Simulation summary

Crystal & Space group & System & Method & Result & observed \\
\hline
ordered Si$_{0.5}$Ge$_{0.125}$Sn$_{0.375}$ & Cm & +1% strain applied along the [100] axis & vdW-DF-cx & density of states within about 0.2 eV of the Fermi energy 0.030 states/eV per atom & - \\
Pt2Mo-type VNi$_{2}$ & - & +1% strain applied along the [100] axis & PBEsol & density of states within about 0.2 eV of the Fermi energy 0.869 states/eV per atom; Fermi-surface average of v$_{F}$ 3.393 10⁵ m/s; strain-induced change in total energy 0.740 meV/atom; tension-positive uniaxial stress 1.939 GPa & - \\
Pd (palladium) & - & - & PBE & density of states within about 0.2 eV of the Fermi energy 2.264 states/eV per atom; Fermi-surface average of v$_{F}$ 2.740 10⁵ m/s; direction-averaged Drude plasma frequency 7.003 eV; product of resistivity and electron mean free path, averaged over directions 4.354 10⁻¹⁶ Ω m² & plasma energy = 5.5 eV \\
MoIr & R-3m & +4.5% biaxial strain in the (0001) plane, other dimensions held & PBE+SOC & density of states within about 0.2 eV of the Fermi energy 0.894 states/eV per atom; Fermi-surface average of v$_{F}$ 5.438 10⁵ m/s & - \\
PtPd$_{2}$Ni$_{3}$Si$_{3}$ & Pm & biaxially strained by +2% in the (001) plane, cell otherwise fixed & r2SCAN+rVV10 & density of states within about 0.2 eV of the Fermi energy 0.242 states/eV per atom & - \\
WTi$_{2}$Se$_{6}$ & C2/m & - & SCAN & density of states within about 0.2 eV of the Fermi energy 0.506 states/eV per atom & - \\
VCo$_{3}$N & Pm-3m & biaxially strained by +1.5% in the (001) plane, cell otherwise fixed & PBEsol & density of states within about 0.2 eV of the Fermi energy 1.142 states/eV per atom; spin polarization near E$_{F}$ 36.21 %; maximum local spin moment 1.308 μB & - \\
ScCu$_{2}$ & I4/mmm & - & LDA & density of states within about 0.2 eV of the Fermi energy 0.375 states/eV per atom; Fermi-surface average of v$_{F}$ 5.121 10⁵ m/s & - \\